{"compound": "In5Bi2Te (001)", "space_group": "I4/mcm", "method": "r2SCAN+rVV10", "surface energy γ [J/m^2]": 0.49}